DFT results

1. YAgTe2 in P-421m, temperature: 300, bands: hse06, doping: 20: Boltzmann transport at a constant relaxation time (r2SCAN's bands fitted to HSE06's, with spin-orbit coupling) S (p-type, 10²⁰ cm⁻³, 300 K, constant τ) 95 μV/K, hole conductivity effective mass m*c (p = 10²⁰ cm⁻³, T = 300 K) 0.46 m_0, Nv*K* for holes (p = 10²⁰ cm⁻³, T = 300 K) 2.0, p-type power factor maximised over carrier concentration at 300 K for a 10 fs scattering time 5.5 μW/(cm K²), (S²σ)_max for hole doping along the highest-PF axis (CRTA, τ = 10 fs, T = 300 K) 5.6 μW/(cm K²), p-type power factor anisotropy at 300 K (best-axis peak over worst-axis value at the same doping) 1.0